Simulation summary

- theta-alumina, Vac_Al–Mg_Al pair, charge -1, spin 3/2, on the Al site with 4 O at a mean 1.77 Å and the Al site with 6 O at a mean 1.93 Å, about Cs symmetry, nucleus: Al with 6 O at 1.82 to 1.95 Å, 4.78 Å from the atom with the most spin, mean of 2 alike: HSE06 hybrid DFT (remark: the ground state is unsure; the isotropic part lacks core polarization) principal ²⁷Al hyperfine value (smallest in size) -11.2 MHz, principal ²⁷Al hyperfine value (middle in size) -12.6 MHz, principal ²⁷Al hyperfine value (largest in size) -12.7 MHz